{"compound": "KTlIn2Cl4", "space_group": "P2/m", "method": "r2SCAN", "K-site bond length averaged over the 6 nearest neighbours [Å]": 3.150}
{"compound": "K2Li2ThO4", "space_group": "C2/m", "method": "r2SCAN", "K-site bond length averaged over the 6 nearest neighbours [Å]": 2.843}
{"compound": "K4AuBr2Cl", "space_group": "P2/m", "method": "r2SCAN", "K-site bond length averaged over the 6 nearest neighbours [Å]": 3.276}
{"compound": "KCu3Se2", "space_group": "P-3m1", "system": "on the lattice of RbCu3Se2", "method": "r2SCAN", "remark": "doubtful: two programs disagree under PBEsol", "K-site bond length averaged over the 6 nearest neighbours [Å]": 3.465}